At the r²SCAN+rVV10 level, the aluminium chloride (110) surface (C2/m) (top layer Cl, then Al) shows a shift of the outer Cl atoms toward the vacuum, relative to the slab midplane of 0.90 Å.

At the HSE06 hybrid DFT level, the random-alloy phase of Mo(Se0.111S0.889)2 (P6_3/mmc) shows a band gap from the valence band maximum to the conduction band edge at K of 1.49 eV.

At the HSE06 hybrid DFT level, a B-for-C substitution neighboring the Si vacancy in 3C-silicon carbide (F-43m) (remark: B_C–v_Si(+1) can rearrange into a lower defect; v_Si(+1) can rearrange into a lower defect; v_Si can rearrange into a lower defect) shows an association energy (energy released on pairing) for Fermi energy at the valence band edge of 1.80 eV.

According to r²SCAN with HSE06 band edges, the Sb vacancy in half-Heusler niobium iron antimonide has a no. of unpaired electrons for defect charge 0 of 1.

According to HSE06 hybrid DFT, the B6 Ba2 Co1 O12 (01-15) surface (R-3) (top layer O, then O and O, from the bulk band edges) has an ionisation energy of 6.21 eV.

According to HSE06 hybrid DFT, the Hf vacancy in HZO (Pc) (chemically ordered alloy) (remark: the host may rearrange around v_Hf(-1); v_Hf can rearrange into a lower defect) has a double acceptor level (-/2-) above Ev of 1.89 eV and a double acceptor level (-/2-) below Ec of 3.70 eV.

At the r2SCAN meta-GGA level, the Cu1 Si2 Zr1 (100) surface (P4/nmm) (top layer Cu1 Si2 Zr1, then Cu1 Si2 Zr1) shows a surface energy σ of 2.00 J m-2.

According to r2SCAN meta-GGA, a self-localized electron in Li4 O5 Se1 (C2/c) has a self-trapping energy of 0.98 eV, a level position below the CBM of 2.71 eV, a lattice deformation energy of 1.73 eV and a hopping barrier of 0.60 eV.

At the HSE06 hybrid DFT level, an As-for-Se substitution in wurtzite cadmium selenide (P6_3mc) shows a full width at half maximum of the emission band at 300 K for electron capture at charge 0 of 0.32 eV.

According to r²SCAN+rVV10, the F2 Ni1 Pt1 (01-15) surface (R-3m) (top layer F, then Ni and, on the other side, top layer Pt, then F) has an averaged surface energy E_surf of 0.38 J m-2 and an isotropic part of the mean tensile surface stress of -0.8 N/m.

According to r²SCAN+rVV10, palladium selenite (P2_1/m) has a calculated monolayer bandgap Eg of 1.46 eV and a calculated Eg,dir (monolayer) of 1.65 eV.

According to r²SCAN with HSE06 band edges, a Se-for-As substitution in As4 Mg1 (P4_12_12) (8b lattice site, (x, y, z) = (0.02, 0.9, 0.13), growth limit where this defect forms most easily) has a defect formation energy of the +1 charge state for EF at the valence band edge of 0.63 eV, a defect formation energy of the 0 charge state for EF at the valence band edge of 1.65 eV and a defect formation energy of the -1 charge state for EF at the valence band edge of 3.01 eV.

According to r²SCAN with HSE06 band edges, K on Ba's site in Ba2GeO4 (P21/c) (site 4e at 0.32 0.66 0.58, in the growth that favours it most) has a defect formation energy of the +1 charge state for EF at the valence band edge of 1.00 eV, a defect formation energy of the 0 charge state for EF at the valence band edge of 1.02 eV and a defect formation energy of the -1 charge state for EF at the valence band edge of 2.31 eV.

At the r2SCAN meta-GGA level, the Nb4 Ni1 S8 (10-11) surface (P6_3/mmc) (top layer half a layer of S, then 2 S and 4 Nb) shows an electron work function of 5.30 eV.

According to HSE06 hybrid DFT, a Ga-for-Zr substitution neighboring a Ta-for-Zr substitution in baddeleyite (zirconium dioxide) (remark: some electrons of Ga_Zr–Ta_Zr(-3) may be the host's own) has a net magnetic moment of the defect with charge -3 of 1 μ_B.

At the r²SCAN+U level, the (010) surface of Co(VO)2(PO4)2 (P21/c) (ending in O over V, from the bulk band edges) shows an E_vac − E_CBM of 6.12 eV.

According to r2SCAN meta-GGA, the Cu1 O8 P2 Sr2 (20-1) surface (C2/m) (top layer Sr, then O) has a calculated band gap energy at the crystal face of 1.88 eV.

At the HSE06 hybrid DFT level, the silver plumbite (31-2) surface (C2/c) (top layer half a layer of Ag, then O, from the bulk band edges) shows an E_vac − E_CBM of 3.35 eV.

According to r2SCAN meta-GGA, the neutral Cu vacancy in Cu2 Ge1 (P-62m) (3g position, fractional coordinates 0.7, 0, 0.5, Cu-rich chemical potential) has an unrelaxed E_form of 0.12 eV and a variation of the total magnetic moment of 0.0 μ_B.

According to r2SCAN meta-GGA, the anti-K2NiF4-type Ca4As2O (101) surface (top layer half a layer of CaO, then Ca, from the bulk band edges) has an E_vac − E_CBM of 1.21 eV.

According to r²SCAN with HSE06 band edges, the S vacancy in Ag1 S3 Ta1 (Cmcm) (8f site at (0, 0.33, 0.57), most favorable growth conditions for the defect) (remark: further charges may be stable) has a formation energy with the Fermi level at midgap of 0.85 eV.

At the r2SCAN meta-GGA level, the (001) surface of La2IrGa10 (I4/mmm) (ending in Ga over 2 Ga) shows an electron work function of 4.23 eV.

According to HSE06 hybrid DFT, H in an interstitial position in Mg2 Te3 Zn1 (Cc) has a transition level (+/-) above Ev of 1.27 eV and a transition level (+/-) below Ec of 1.66 eV.

According to r²SCAN with HSE06 band edges, interstitial H in MgSe2O5 (Pbcn) has an E_ZPL (hole capture, initial charge 0) of 2.29 eV, a relaxation energy for hole capture in charge state 0 of 1.43 eV, an avg. phonon energy (h⁺ capture at q = 0) of 54 meV, a S (Huang–Rhys, lower bound) for h⁺ capture at q = 0 of 26.8, a classical barrier height Eb for nonradiative h⁺ capture at q = 0 of 0.13 eV and an Eem (radiative h⁺ capture, initial charge 0) of 0.86 eV.

According to HSE06 hybrid DFT, the (0001) surface of BaCa(CO3)2 (P321) (ending in half a plane of Ca over CO3, from the bulk band edges) has an E_vac − E_CBM of -0.04 eV.

At the r²SCAN with HSE06 band edges level, a Be-for-B substitution in B2 Ca3 N4 (Pnnm) (8h position, fractional coordinates 0.24, 0.0, 0.26, optimal growth conditions for forming this defect) (remark: further charges may be stable) shows a defect formation energy of the 0 charge state for EF at the valence band edge of 2.35 eV and a defect formation energy of the -1 charge state for EF at the valence band edge of 3.35 eV.

At the HSE06 hybrid DFT level, a random alloy of Pb0.867Cd0.133S (Fm-3m) shows a calculated bandgap of 1.21 eV.

According to r²SCAN+rVV10 with HSE06 band edges, an In-for-Cd substitution in Ca1 Cd1 Se4 Sn2 (P2/m) (growth conditions most conducive to defect formation) has a defect formation energy of the +1 charge state for EF at the valence band edge of 0.00 eV and a defect formation energy of the 0 charge state for EF at the valence band edge of 0.28 eV.

According to r2SCAN meta-GGA, the Se4 Te1 Zn5 (001) surface (I-4m2) (top layer half a layer of Zn, then Te, from the bulk band edges) has an E_vac − E_CBM of 3.63 eV.

According to HSE06 hybrid DFT, interstitial H in Cu2CdGeTe4 (I-42m) has a donor level (+/0) above Ev of 0.67 eV and a donor level (+/0) below Ec of 0.02 eV.

According to HSE06 hybrid DFT, diffusion of interstitial H in zinc blende indium(III) phosphide (q=+1) has a three-dimensional migration energy of 1.02 eV.

At the DD-RSH-CAM level, the O vacancy in O9 Ta2 Te2 (P2_1/c) (on the 4e position, fractional coordinates 0.28, 0.07, 0.91) (remark: further charges may be stable) shows a transition level (2+/0) above Ev of 3.61 eV and a transition level (2+/0) below Ec of 2.25 eV.